DFT results

formula & symmetry & system & method & remark & result \\
\hline
cubic Ta & Im-3m & one hydrogen atom captured by a single vacancy, H coordinated by 5 Ta & r²SCAN+rVV10 on rescaled r²SCAN geometries & - & binding energy E$_{b}$ between the vacancy and the H interstitial (zero-point vibrations omitted, positive if binding is favourable) 0.30 eV; energy released when the vacancy captures an interstitial H atom (positive if exothermic, with r²SCAN zero-point correction) 0.39 eV \\
cubic ScAl & Pm-3m & H at a vacancy trap on the Al sublattice, H with 1 Al and 4 Sc neighbors & RPBE on rescaled r²SCAN geometries & not checked against measurements & binding energy E$_{b}$ between the vacancy and the H interstitial (zero-point vibrations omitted, positive if binding is favourable) 0.59 eV; energy released when the vacancy captures an interstitial H atom (positive if exothermic, with r²SCAN zero-point correction) 0.58 eV \\
cubic W & Im-3m & one hydrogen atom captured by a single vacancy, H coordinated by 5 W & PBEsol on rescaled r²SCAN geometries & it has a very soft mode at the vacancy, so its vibrations are rough & energy released when the vacancy captures an interstitial H atom (positive if exothermic, with r²SCAN zero-point correction) 1.39 eV \\
Pd2Si & P-62m & H trapped at a vacancy of Pd, the lowest of the inequivalent Pd sites, H next to 2 Pd & r²SCAN+rVV10 on rescaled r²SCAN geometries & not checked against measurements & binding energy E$_{b}$ between the vacancy and the H interstitial (zero-point vibrations omitted, positive if binding is favourable) 0.40 eV; energy released when the vacancy captures an interstitial H atom (positive if exothermic, with r²SCAN zero-point correction) 0.38 eV \\